DFT results

A slab cut parallel to the (0001) plane of AuCo₂Sc₄ (about 14 Å thick (on the ordered crystal's own axes)) was studied in rev-vdW-DF2, where its work function equals 2.79 eV.